NbW3S8 (space group Pmm2), neutral Li interstitial defect, periodic cell with 24 atoms / r2SCAN+D3(BJ) / largest shift of a host atom: 0.087 Å
ordered Ge0.25Si0.75 (space group Amm2), neutral interstitial Si, 32-atom supercell at +0.75% (11-20) epitaxial strain / DFT-PBEsol / largest shift of a host atom: 2.259 Å
SiC4 (space group R3m), neutral missing C atom (site 7 of 8), periodic cell with 40 atoms / DFT-PBE / largest shift of a host atom: 0.118 Å
Mg3H4Se5 (space group P-3m1), neutral interstitial H, periodic cell with 36 atoms / PBE+D3(BJ) / largest shift of a host atom: 2.721 Å